{"compound": "LuScCl4Br2", "space_group": "C2", "method": "LDA (VWN)", "remark": "doubtful: it includes the strain energy of another functional's geometry", "ΔE_mix vs. C2/m ScCl₂Br and C2/m LuCl₂Br [meV/atom]": 1.818}